Computed values

At the r2SCAN+rVV10 level, TiAlNS2 (C2/m) shows a density of 3.02 g/cm³, an energy above competing phases of 94 meV/atom and a cohesive energy of 5.41 eV/atom. According to r2SCAN+rVV10, MoPNSe3 (P-1) has a density of 5.24 g/cm³, an energy above competing phases of 75 meV/atom and a cohesive energy of 4.18 eV/atom. At the r2SCAN+rVV10 level, SmAgUO5 (P21/c) shows a density of 8.30 g/cm³ and an energy above competing phases of 21 meV/atom. According to DFT (r2SCAN), InRuCaGe2 (P21/m) (NM calculation) has a density of 6.41 g/cm³, a cohesive energy of 4.13 eV/atom and a states at Fermi level of 0.324 per eV per atom. According to r2SCAN+U, VLa2O5 (P21/m) has a density of 5.54 g/cm³ and an energy above competing phases of 41 meV/atom. At the DFT (r2SCAN) level, Fe4LaSrSi4 (P4/mmm) shows a density of 5.38 g/cm³, an energy above competing phases of 73 meV/atom, a cohesive energy of 4.67 eV/atom and a states at Fermi level of 0.47 per eV per atom. According to r2SCAN+rVV10, IrScS3 (P21/m) has a density of 5.75 g/cm³, an energy above competing phases of 88 meV/atom and a cohesive energy of 5.49 eV/atom. At the DFT (r2SCAN) level, IrCo3Mn2 (P3m1) shows a density of 10.64 g/cm³, an energy above competing phases of 149 meV/atom, a cohesive energy of 4.71 eV/atom and a states at Fermi level of 0.62 per eV per atom. At the DFT (r2SCAN) level, GaFeCu2S4 (P2221) shows a density of 4.33 g/cm³, an energy above competing phases of 7 meV/atom and a cohesive energy of 4.00 eV/atom. At the r2SCAN+U level, V5SiO12 (P2/m) shows a density of 4.63 g/cm³ and an energy above competing phases of 56 meV/atom. According to DFT (r2SCAN), IrCaO3F (P21/c) has a density of 6.53 g/cm³, an energy above competing phases of 105 meV/atom and a cohesive energy of 5.12 eV/atom. At the r2SCAN+U level, CuSnO3 (Cc) shows a density of 6.84 g/cm³ and an energy above competing phases of 93 meV/atom.